Simulation summary

SiC [P63mc], C on Si's site at the C core of the basal 90° Shockley partial, 4H polytype, Burgers vector 1/3⟨1-100⟩, line along ⟨11-20⟩, glide plane (0001), core structure: glide set, with the double-period reconstruction, one defect per 12.3 Å of line by r2SCAN meta-GGA (remark: this method missed its lab check in Si) => binding energy to the dislocation (positive if they attract, Fermi level 0.48 eV above the valence band) 1.01 eV, binding energy to the dislocation (positive if they attract, Fermi level 2.4 eV above the valence band) 1.01 eV
Si [Fd-3m], Ca on an interstitial site at the Frank sessile partial dislocation of interstitial type, Burgers vector 1/3⟨111⟩, line along ⟨110⟩, fault plane (111), core structure: 5/7 ring, with every atom fourfold, one defect per 15.4 Å of line by HSE06 on r²SCAN geometries (remark: the same calculation in r2SCAN missed its lab check) => binding energy to the dislocation (positive if they attract, Fermi level 0.19 eV above the valence band) 1.89 eV, binding energy to the dislocation (positive if they attract, Fermi level 0.8 eV above the valence band) 2.11 eV
As1 Ga1 [F-43m], Te-on-As substitution at the Ga-core perfect 60° dislocation, Burgers vector 1/2⟨110⟩, line along ⟨110⟩, glide plane (111), core structure: glide set, with a 5/7 ring and a single period, one defect per 16.0 Å of line by dielectric-dependent r²SCAN hybrid on r²SCAN geometries (remark: the same calculation in r2SCAN missed its lab check in Si; includes the potential of a charged line, which depends on the cell) => binding energy to the dislocation (positive if they attract, charge +1) 0.34 eV